1. monoclinic TiOsP2 in P21/m: r2SCAN+rVV10 density 8.49 g cm⁻³, energy above the lowest-energy combination of other phases 162 meV per atom, atomisation energy per atom 5.90 eV atom⁻¹, D(E_F) 0.29 per eV per atom
2. LiFe2Pd6Ge4 in P6/mmm: r²SCAN density 8.39 g cm⁻³, energy above the lowest-energy combination of other phases 285 meV per atom, atomisation energy per atom 4.08 eV atom⁻¹, D(E_F) 0.60 per eV per atom
3. trigonal Bi3AuSe2 in P-3m1: r2SCAN+D4 density 9.72 g cm⁻³, energy above the lowest-energy combination of other phases 45 meV per atom, D(E_F) 0.40 per eV per atom
4. rhombohedral ScAl(BO3)2 in R-3: PBE density 3.43 g cm⁻³, atomisation energy per atom 6.73 eV atom⁻¹
5. monoclinic Li3BaMg in Cm: PBEsol density 2.13 g cm⁻³, D(E_F) 0.82 per eV per atom
6. monoclinic ThGeF8 in Cm: r2SCAN+rVV10 density 5.11 g cm⁻³, atomisation energy per atom 5.25 eV atom⁻¹
7. triclinic silver antimony sulfide in P-1: r2SCAN+rVV10 density 5.42 g cm⁻³, atomisation energy per atom 3.28 eV atom⁻¹ [measured: AgSbS2 (miargyrite, C2/c): density 5.29 g/cm³ (calculated from X-ray cell)]
8. Pd6Ga2Si in P-62m: PBE density 9.91 g cm⁻³, energy above the lowest-energy combination of other phases 2 meV per atom, atomisation energy per atom 4.21 eV atom⁻¹, D(E_F) 0.38 per eV per atom